{"formula": "K2SI3Br3", "sg": "Fmm2", "case": "(001) plane strained biaxially by +2.4%", "xc": "HSE06", "theoretical smallest direct gap [eV]": 1.856}
{"formula": "CaBaTi2O6", "sg": "P4mm", "case": "fixed CaPbTi2O6 cell", "xc": "r2SCAN0", "theoretical smallest direct gap [eV]": 5.155}
{"formula": "S", "sg": "P-1", "xc": "HSE06+D3(BJ)", "theoretical smallest direct gap [eV]": 3.359}
{"formula": "Cd3Y2O6", "sg": "R3m", "case": "fixed Mg3Y2O6 cell", "xc": "SCAN", "theoretical smallest direct gap [eV]": 1.157}
{"formula": "Bi2GeO5", "sg": "Cmc21", "case": "+3% biaxial strain in the (001) plane", "xc": "HSE06", "theoretical smallest direct gap [eV]": 3.830, "observed": "Bi2GeO5 (orthorhombic, Cmc21): optical gap = 3.35 eV (powder, nanostructure, from absorption edge near 370 nm, nanosheet microflowers, UV-vis diffuse reflectance)"}
{"formula": "Ba2BiCl", "sg": "R-3m", "xc": "GW (G0W0 from r2SCAN)", "theoretical smallest direct gap [eV]": 1.915}
{"formula": "Ba4YSbO8", "sg": "Cmmm", "xc": "PBE0", "theoretical smallest direct gap [eV]": 5.659}
{"formula": "SrPb4O5", "sg": "C2/m", "xc": "HSE06", "theoretical smallest direct gap [eV]": 1.244}